Calculated properties

Calculations on a Zn atom (neighbours O at 1.88 and 1.89 Å; H at 1.56 Å; nearest metal Zn at 2.93 Å; 1.56 Å from the defect) at an O vacancy with one H 2.5 Å away (charge 0; as H on metal; the missing O was bonded to 1 Ga and 2 Zn; the metals nearest to the vacant site are Ga at 1.7 Å, Zn at 1.8 Å, Zn at 2.2 Å, Ga at 3.5 Å and Zn at 3.6 Å) in low-density non-crystalline InGaZnO4 (mass density 5.24 g/cm³) with LAK on r2SCAN geometries (remark: a learned potential made the glass; this form is never the stable one in HSE06) yield a s-projected atomic spin population (PAW sphere) of -0.003 electrons, an atomic p spin population (PAW sphere) of 0.004 electrons and a net spin of d character in the atom's projector augmented-wave sphere of 0.010 electrons.